DFT results

* wurtzite aluminium nitride, boron interstitial defect, net charge +1 e: HSE06 on-site spring constant k_min of boron in the most compliant direction 5.9 eV/Å², B self-force constant in the principal direction of intermediate stiffness 5.9 eV/Å², on-site force constant of B along the stiffest direction 79.8 eV/Å²
* formation of the B(SiH₃)₂⁺/SiH₃⁻ ion pair in electron collisions with free B(SiH₃)₃ molecules: r2SCAN-D4//ωB97X-D3(BJ) (remark: not checked against measurements) Eth (thermochemical, 0 K) 9.42 eV
* amorphous InGaZnO4 (cooled at 270 K/ps), Zn atom (bonded to 4 O; 2.81 Å from the defect) at an O vacancy holding one H (charge -1; as H on metal; the missing O was bonded to 2 In and 2 Zn; nearest metals Zn at 1.9 Å, In at 2.0 Å, In at 2.5 Å, Zn at 2.8 Å and In at 3.5 Å): HSE06 on r2SCAN geometries (remark: such values missed their lab check; a learned potential made the glass; metals trap two of the electrons, and in HSE06 such forms are almost never as stable as charge +1; includes a lasting rearrangement of the glass) zinc-67 quadrupolar coupling C_Q -10.1 MHz
* clean Cu(100), ordered monolayer of the phosphonic acid C12H11O3P (R-PO(OH)2 → RPO3H* + ½ H2, R = biphenyl-4-yl), 2-molecule cell, 5.26 molecules/nm²: BEEF-vdW on rev-vdW-DF2 geometries (remark: not checked against measurements; a proton has passed between the heads, so the equation gives their average form) energy change per molecule on reaction of the gas with the uncoated surface (negative if energy is released) -0.96 eV
* bare Mo(110), reaction HCOOH → CHO2* + H* (by C-H scission), 1.12 nm² cell, gas at 10 Pa: transition-state theory on r2SCAN+rVV10 (remark: this method missed its lab check on sticking probabilities) log10 of net reaction events per site per second at 150 °C, disregarding competing reactions 4.6, log10 of net reaction events per site per second at 250 °C, disregarding competing reactions 4.5, log10 of net reaction events per site per second at 350 °C, disregarding competing reactions 4.5, log10 of net reaction events per site per second at 450 °C, disregarding competing reactions 4.5
* interstitial O near the a-HfO₂/a-InGaZn₄O₇ interface, within amorphous HfO₂, 1.2 Å off interface 1, attached to 2 O in charge state q = +2, to 2 Hf and 1 Zn in charge state q = -2: r²SCAN (remark: one site in one model; the glass itself may hold the carrier; includes a wider rearrangement of the stack; the defect moves or rebonds away from this site; the same calculation in HSE06 missed its lab check) (0/-2) charge transition level above the VBM of amorphous InGaZn₄O₇ 0.97 eV
* anatase TiO₂(101) without adsorbates, etch step CH3Cl(g) → CH3 (on 1 O) + Cl (on 1 Ti) (CH3Cl breaking its C-Cl bond), 1.16 nm² slab cell: transition-state theory on RPBE//r2SCAN+rVV10 (remark: not checked against measurements) log10 of the pseudo-first-order rate constant in s⁻¹ per free site, from the gas at 1 Torr and 25 °C -30.3, log10 of the pseudo-first-order rate constant in s⁻¹ per free site, from the gas at 1 Torr and 250 °C -16.6, log10 of the pseudo-first-order rate constant in s⁻¹ per free site, from the gas at 1 Torr and 600 °C -9.1
* amorphous mixed oxide of indium, gallium and zinc in the atomic proportions 1:3:6, O atom (bonded to 1 Ga and 3 Zn; 3.92 Å from the defect) at interstitial H (charge +1; as a hydroxyl; nearest metals Ga at 2.4 Å, Zn at 2.4 Å, Ga at 2.6 Å, In at 2.9 Å and Ga at 3.1 Å): LAK on r2SCAN geometries (remark: such values missed their lab check; a learned potential made the glass) oxygen-17 quadrupolar coupling C_Q 2.78 MHz
* free-standing ZrO₂ slab (parent phase: polar orthorhombic Pca21, orientation: (001), cation layers: 6), bulk polarization along c, pristine surfaces, named by the polarization of the unrelaxed slab: LDA on r2SCAN+rVV10 geometries (remark: not checked against measurements; the film left that phase as it relaxed, and what it became depends on the search) slab energy in excess of the bulk crystal divided by the total area of both surfaces 1.928 J/m2, ΔE_tot w.r.t. the bulk P21/c phase 575.4 meV per cation, difference in vacuum energy level, positively poled face minus negatively poled face 0.00 eV
* wurtzite GaN with Dy on 33.3% of the cation sites, stress-free, one quasi-random Ga32Dy16N48 cell, uniform polarization reversal through the layered hexagonal structure: GGA-PBEsol (remark: not checked against measurements) ΔEsw (switching barrier) 238.6 meV per formula unit, ΔE between final and initial polarization states, E_final − E_initial, with dopants kept on their original sites 0.9 meV per formula unit, Ps = ΔP/2 along the c axis 107.7 μC cm⁻²
* amorphous mixed oxide of indium, gallium and zinc in the atomic proportions 4:2:3, O atom (bonded to 2 In and 1 Ga; 3.27 Å from the defect) at interstitial H (charge -1; as a hydroxyl; nearest metals Zn at 2.4 Å, Zn at 2.6 Å, Ga at 2.7 Å, In at 2.8 Å and In at 2.8 Å): r²SCAN (remark: such values missed their lab check; a learned potential made the glass; metals trap two of the electrons, and in HSE06 such forms are almost never as stable as charge +1) oxygen-17 quadrupolar coupling C_Q 5.03 MHz, quadrupolar asymmetry parameter ηQ 0.30
* Ta₂O₅ with an amorphous structure, one N2 molecule: rev-vdW-DF2 on r2SCAN+rVV10 geometries (remark: not checked against measurements; a learned potential made the glass; in some cells a lower path may be missing, or what the saddle joins is unconfirmed, or the top is approximate, as no saddle converged) median percolation barrier for permeation through 5 glass cells, each measured from the free gas 2.75 eV, median percolation barrier for diffusion through 5 glass cells, each measured from its deepest site 2.51 eV
* gallium zinc oxide (amorphous, 1 Ga per 1 Zn), Zn atom (neighbours O at 1.91, 1.94, 2.00 and 2.13 Å; nearest metal Zn at 2.77 Å; 5.2 Å from the defect) at an O vacancy (charge +1; the missing O was bonded to 1 Ga and 3 Zn; nearest metals Ga at 1.9 Å, Zn at 2.5 Å, Zn at 2.6 Å, Zn at 2.7 Å and Ga at 3.6 Å): HSE06 on r2SCAN geometries (remark: a learned potential made the glass; this form is never the stable one in HSE06) l = 0 component of the spin population in the atom's PAW augmentation sphere 0.002 electrons, p spin population ρp inside the atom's PAW sphere 0.002 electrons, spin-up minus spin-down d occupation in the atom's PAW sphere 0.001 electrons
* gas-phase dissociative electron attachment e⁻ + (SiMeCl2)2 → CH3SiCl2SiCl2 + CH3⁻, parent molecule: 1,1,2,2-tetrachloro-1,2-dimethyldisilane: ωB97M-V//ωB97X-D3(BJ) (remark: not checked against measurements) Eth (thermochemical, 0 K) 3.82 eV
* gaseous InCl2(OSiMe3), name: dichloro(trimethylsiloxo)indium: ωB97M-V//ωB97X-D3(BJ) C 2p character of the vertically ionized orbital 48 %, O 2p character of the vertically ionized orbital 32 %, Si 3p character of the vertically ionized orbital 6 %, H 1s character of the vertically ionized orbital 5 %, rms radius of the orbital vacated by ionization without geometry relaxation 1.9 Å
* a-Al₂O₃/a-In₃GaZn₂O₈ stack, model's 2 O atoms bonded to two Al, one In and one Zn in the amorphous Al2O3 in a stack: PBEsol on HSE06 geometries (remark: atoms' shifts narrowly missed their lab check; one small model of the interface; includes this model's interface dipole) average initial-state O 1s core-level shift relative to the mean binding energy inside the amorphous In₃GaZn₂O₈ 0.26 eV, lowest initial-state O 1s BE shift with respect to the average line position inside the a-In₃GaZn₂O₈ 0.16 eV, maximum initial-state O 1s binding energy minus the corresponding average inside the amorphous In₃GaZn₂O₈ 0.36 eV